First-principles data

PdCuSi2Ge2 (space group R3m) was studied in PET-OMat-S (machine-learned potential) (remark: doubtful: the cell and its end members may not have kept one structure), where its formation energy referenced to the R-3m phases of PdCuSi4 and PdCuGe4 equals 22.98 meV/atom. Within PET-OMat-S (machine-learned potential), PdCuSiGe3 (space group R3m) (remark: doubtful: the cell and its end members may not have kept one structure) is found to have a formation energy referenced to the R-3m phases of PdCuSi4 and PdCuGe4 of 18.78 meV/atom.